DFT results

Compound; Symmetry; Functional; Static permittivity
Al2SbP; #115; r2SCAN and r2SCAN+rVV10; 11
CuZn2WO6; #1; r2SCAN and HSE06; 29
BaNp(PO4)2; C2/c; r2SCAN and HSE06; 13
MgZnTe2; #156; r2SCAN and r2SCAN+rVV10; 9